Calculated properties

When the isolated neutral V–Se diatomic system (collision: head-on, energy: CM frame, electronic state: lowest found) is calculated with scalar-relativistic MP2 (remark: not checked against measurements), the internuclear separation at closest approach for E = 1 eV is 1.680 Å, the internuclear separation at closest approach for E = 3 eV is 1.619 Å, the internuclear separation at closest approach for E = 10 eV is 1.477 Å, the internuclear separation at closest approach for E = 100 eV is 1.019 Å, the internuclear separation at closest approach for E = 300 eV is 0.783 Å and the internuclear separation at closest approach for E = 1000 eV is 0.543 Å.
When the isolated neutral As–Pt diatomic system (collision: head-on, energy: CM frame, electronic state: lowest found) is calculated with scalar-relativistic PBE0 (remark: not checked against measurements), the internuclear separation at closest approach for E = 300 eV is 0.918 Å, the internuclear separation at closest approach for E = 1000 eV is 0.680 Å and the internuclear separation at closest approach for E = 3000 eV is 0.503 Å.
We ran scalar-relativistic r2SCAN on an isolated pair of neutral Co and Ni atoms (lowest electronic state found, head-on collision, by centre-of-mass energy) (remark: not checked against measurements) and found that its internuclear separation at closest approach for E = 1000 eV is 0.523 Å and its internuclear separation at closest approach for E = 3000 eV is 0.3734 Å.
When the isolated neutral Be–Y diatomic system (collision: head-on, energy: CM frame, electronic state: lowest found) is calculated with scalar-relativistic ωB97M-V (remark: not checked against measurements), the internuclear separation at closest approach for E = 1000 eV is 0.347 Å and the internuclear separation at closest approach for E = 3000 eV is 0.2035 Å.
We ran scalar-relativistic LDA on the isolated neutral Al–Au diatomic system (collision: head-on, energy: CM frame, electronic state: lowest found) (remark: not checked against measurements) and found that its internuclear separation at closest approach for E = 1 eV is 1.695 Å, its internuclear separation at closest approach for E = 3 eV is 1.632 Å, its internuclear separation at closest approach for E = 10 eV is 1.488 Å, its internuclear separation at closest approach for E = 30 eV is 1.291 Å, its internuclear separation at closest approach for E = 100 eV is 1.040 Å and its internuclear separation at closest approach for E = 300 eV is 0.802 Å.
We ran scalar-relativistic ωB97M-V on the isolated neutral Se–Sb diatomic system (collision: head-on, energy: CM frame, electronic state: lowest found) (remark: not checked against measurements) and found that its internuclear separation at closest approach for E = 1000 eV is 0.669 Å and its internuclear separation at closest approach for E = 3000 eV is 0.4722 Å.
We ran scalar-relativistic MP2 on the isolated neutral Mn–Ni diatomic system (collision: head-on, energy: CM frame, electronic state: lowest found) (remark: not checked against measurements) and found that its internuclear separation at closest approach for E = 100 eV is 0.916 Å, its internuclear separation at closest approach for E = 300 eV is 0.712 Å and its internuclear separation at closest approach for E = 3000 eV is 0.3649 Å.
We ran scalar-relativistic Hartree-Fock on the isolated neutral Rb–Ir diatomic system (collision: head-on, energy: CM frame, electronic state: lowest found) (remark: not checked against measurements; lacks spin-orbit coupling, which matters here) and found that its internuclear separation at closest approach for E = 1 eV is 2.394 Å, its internuclear separation at closest approach for E = 3 eV is 2.082 Å, its internuclear separation at closest approach for E = 10 eV is 1.740 Å, its internuclear separation at closest approach for E = 30 eV is 1.466 Å and its internuclear separation at closest approach for E = 100 eV is 1.187 Å.
When an isolated pair of neutral B and Te atoms (lowest electronic state found, head-on collision, by centre-of-mass energy) is calculated with scalar-relativistic CCSD(T) (remark: not checked against measurements), the internuclear separation at closest approach for E = 1000 eV is 0.4067 Å and the internuclear separation at closest approach for E = 3000 eV is 0.2562 Å.
When the isolated neutral Tc–Ru diatomic system (collision: head-on, energy: CM frame, electronic state: lowest found) is calculated with scalar-relativistic MP2 (remark: not checked against measurements; far from CCSD(T), as second order isn't enough), the internuclear separation at closest approach for E = 1 eV is 1.555 Å, the internuclear separation at closest approach for E = 3 eV is 1.527 Å, the internuclear separation at closest approach for E = 10 eV is 1.448 Å and the internuclear separation at closest approach for E = 30 eV is 1.312 Å.
We ran scalar-relativistic CCSD(T) on the isolated neutral Zn–Hg diatomic system (collision: head-on, energy: CM frame, electronic state: lowest found) (remark: not checked against measurements) and found that its internuclear separation at closest approach for E = 1 eV is 2.275 Å, its internuclear separation at closest approach for E = 3 eV is 1.995 Å, its internuclear separation at closest approach for E = 10 eV is 1.698 Å, its internuclear separation at closest approach for E = 30 eV is 1.436 Å, its internuclear separation at closest approach for E = 100 eV is 1.158 Å and its internuclear separation at closest approach for E = 300 eV is 0.910 Å.
When the isolated neutral Cl–Se diatomic system (collision: head-on, energy: CM frame, electronic state: lowest found) is calculated with scalar-relativistic ωB97M-V (remark: not checked against measurements), the internuclear separation at closest approach for E = 1 eV is 1.680 Å, the internuclear separation at closest approach for E = 3 eV is 1.613 Å, the internuclear separation at closest approach for E = 10 eV is 1.467 Å, the internuclear separation at closest approach for E = 30 eV is 1.273 Å, the internuclear separation at closest approach for E = 100 eV is 1.011 Å and the internuclear separation at closest approach for E = 300 eV is 0.748 Å.
We ran scalar-relativistic MP2 on the isolated neutral Fe–Ga diatomic system (collision: head-on, energy: CM frame, electronic state: lowest found) (remark: not checked against measurements) and found that its internuclear separation at closest approach for E = 1 eV is 1.913 Å, its internuclear separation at closest approach for E = 100 eV is 0.983 Å and its internuclear separation at closest approach for E = 300 eV is 0.760 Å.
When the isolated neutral Nb–Ba diatomic system (collision: head-on, energy: CM frame, electronic state: lowest found) is calculated with scalar-relativistic ωB97M-V (remark: not checked against measurements), the internuclear separation at closest approach for E = 1 eV is 2.135 Å, the internuclear separation at closest approach for E = 3 eV is 1.990 Å, the internuclear separation at closest approach for E = 10 eV is 1.780 Å, the internuclear separation at closest approach for E = 30 eV is 1.540 Å, the internuclear separation at closest approach for E = 100 eV is 1.250 Å and the internuclear separation at closest approach for E = 300 eV is 0.976 Å.
We ran scalar-relativistic Hartree-Fock on an isolated pair of neutral V and Cd atoms (lowest electronic state found, head-on collision, by centre-of-mass energy) (remark: not checked against measurements) and found that its internuclear separation at closest approach for E = 1 eV is 2.536 Å, its internuclear separation at closest approach for E = 3 eV is 2.126 Å, its internuclear separation at closest approach for E = 10 eV is 1.741 Å, its internuclear separation at closest approach for E = 30 eV is 1.418 Å, its internuclear separation at closest approach for E = 100 eV is 1.091 Å and its internuclear separation at closest approach for E = 300 eV is 0.831 Å.
When the isolated neutral Mg–As diatomic system (collision: head-on, energy: CM frame, electronic state: lowest found) is calculated with scalar-relativistic LDA (remark: not checked against measurements), the internuclear separation at closest approach for E = 1000 eV is 0.4605 Å and the internuclear separation at closest approach for E = 3000 eV is 0.3049 Å.